Crystal; Space group; System; Method; Formation energy E_f [eV]
MnFeCo2Ni4; P4mm; neutral Fe antisite on the Mn site, 32-atom cell, from the pure elements; SevenNet-l3i5 (machine-learned potential); -0.02